Computed values

Within r2SCAN+rVV10, Te substituting for S (Te(S)) in RuPS [P2_1/c, no. 14] (1 in 12) is found to have a substitution energy of 1.89 eV.

Within HSE, Au substituting for Cu (Au(Cu)) in Cu2La2O5 [Pbam, no. 55] (1 in 8) (remark: doubtful: it includes the strain energy of another functional's geometry) is found to have a substitution energy of 2.09 eV.

Within GGA-PBEsol, P substituting for O (P(O)) in K2H2MnOF5 [P2_1/m, no. 11] (1 in 4) (remark: not the ground state) is found to have a substitution energy of 5.29 eV.

Rh substituting for Pt (site 3 of 3) in Pt3Al [P4/mbm] (1 in 24) was studied in r2SCAN+SOC (remark: doubtful: it includes the strain energy of another functional's geometry), where its substitution energy equals 0.16 eV.

Within r²SCAN, Ta substituting for Nb (Ta(Nb)) in cesium hexachloroniobate(V) [R-3m, no. 166] (1 in 4) is found to have a substitution energy of -0.56 eV.

Al substituting for Bi in skippenite (Bi2Se2Te) (1 in 14) was studied in r²SCAN (remark: doubtful: it includes the strain energy of another functional's geometry), where its substitution energy equals -0.65 eV.

Li substituting for Sn (Li(Sn)) in cubic barium stannate [Pm-3m, no. 221] (1 in 8) was studied in PET-OMat-S (machine-learned potential), where its substitution energy equals 4.49 eV.

Sn substituting for In (Sn(In)) (site 2 of 5) in Al2In5PAs6 [Imm2, no. 44] (1 in 10) was studied in DFT-LDA (remark: doubtful: it includes the strain energy of another functional's geometry), where its substitution energy equals 0.97 eV.

Te substituting for I (Te(I)) (next to 1 Bi, 4 I, 4 O and 4 Y) in a sheet of BiYO2I2 (1 in 8) was studied in DFT-LDA (remark: doubtful: it includes the strain energy of another functional's geometry), where its substitution energy equals 2.41 eV.

In substituting for Sr in Sr3ScRhO6 [R-3c] (1 in 12) was studied in GGA-PBEsol, where its substitution energy equals 4.96 eV.

Cu substituting for Ni (Cu(Ni)) in Ni2ZrSi2 [I4/mmm, no. 139] (1 in 10) was studied in r²SCAN, where its substitution energy equals 0.72 eV.

P substituting for Mg (P(Mg)) in wurtzite magnesium telluride (1 in 24) was studied in WC (remark: doubtful: it includes the strain energy of another functional's geometry), where its substitution energy equals 3.91 eV.

Within rMS-RPBEl, Cd substituting for Nb in cubic perovskite BaNbO3 [Pm-3m] (1 in 8) (remark: doubtful: it includes the strain energy of another functional's geometry) is found to have a substitution energy of 2.80 eV.

Ni substituting for Co in MgLaCoAl2 [P4/mmm] (1 in 8) was studied in AM05 (remark: doubtful: it includes the strain energy of another functional's geometry), where its substitution energy equals 0.00 eV.

Within SevenNet-0 (machine-learned potential), Zn substituting for Al (site 3 of 4) in Al4PAs3 [Pmn21] (1 in 16) is found to have a substitution energy of 0.58 eV.

Al substituting for Sn (Al(Sn)) in SnAg2SiTe4 [Fmm2, no. 42] (1 in 4) was studied in HSE (remark: doubtful: it includes the strain energy of another functional's geometry), where its substitution energy equals 0.16 eV.

Within r2SCAN+D3(BJ)-ATM, Cu substituting for Ca (Cu(Ca)) (site 3 of 3) in calcium metasilicate-walstromite (1 in 6) is found to have a substitution energy of 7.01 eV.

Ce substituting for Ti (Ce(Ti)) in L12 Pt3Ti [Pm-3m, no. 221] (1 in 8) was studied in HSE, where its substitution energy equals -0.06 eV.

Within MACE-MPA-0 (machine-learned potential), Ga substituting for Si (Ga(Si)) in linzhiite (iron disilicide) (1 in 16) is found to have a substitution energy of 0.26 eV.

Pb substituting for In (Pb(In)) in GaInCo2Ir2Hf2 [P-4m2, no. 115] (1 in 4) was studied in GGA-PBEsol, where its substitution energy equals 1.29 eV.

Be substituting for Ni (Be(Ni)) in dinickel boride [I4/mcm, no. 140] (1 in 16) was studied in OFR2 (remark: doubtful: it includes the strain energy of another functional's geometry), where its substitution energy equals -0.16 eV.

Within r²SCAN, Ga substituting for Hg (Ga(Hg)) in Hg2Ba [Imma, no. 74] (1 in 16) is found to have a substitution energy of 0.19 eV.

Sb substituting for Fe (Sb(Fe)) in iron monosilicide [Pm-3m, no. 221] (1 in 16) was studied in r²SCAN, where its substitution energy equals 8.16 eV.

Within r2SCAN+D3(BJ)-ATM, Ag substituting for Sn in alpha-PbO2-type SnO2 [Pbcn] (1 in 8) (remark: doubtful: it includes the strain energy of another functional's geometry) is found to have a substitution energy of 7.31 eV.

F substituting for O (site 1 of 7) in ThTa2O7 [C2/m] (1 in 28) was studied in GGA-PBEsol, where its substitution energy equals 0.78 eV.

W substituting for Cr (W(Cr)) in AlFe2Cr [P4/mmm, no. 123] (1 in 8) was studied in MACE-MPA-0 (machine-learned potential), where its substitution energy equals 0.04 eV.

Ta substituting for Se in CuSeO4 [C2/c] (1 in 6) was studied in N12 (remark: doubtful: it includes the strain energy of another functional's geometry), where its substitution energy equals -5.42 eV.

Within GGA-PBEsol, Ge substituting for Hg (Ge(Hg)) in metacinnabar (mercury sulfide) (1 in 16) is found to have a substitution energy of 0.52 eV.

Ta substituting for Mg (Ta(Mg)) (site 1 of 2) in magnesium orthosilicate [P-3m1, no. 164] (1 in 8) was studied in DFT-LDA (remark: doubtful: it includes the strain energy of another functional's geometry), where its substitution energy equals 5.64 eV.

Within HSE, V substituting for Mn in TiNbMnRu [P4mm] (1 in 8) (remark: doubtful: it includes the strain energy of another functional's geometry) is found to have a substitution energy of -0.70 eV.

Within MACE-MPA-0 (machine-learned potential), Sb substituting for Se in MgPb2S2Se [P3m1] (1 in 4) is found to have a substitution energy of 2.01 eV.

Hg substituting for In in wurtzite InAs [P63mc] (1 in 18) was studied in MACE-MPA-0 (machine-learned potential), where its substitution energy equals 0.74 eV.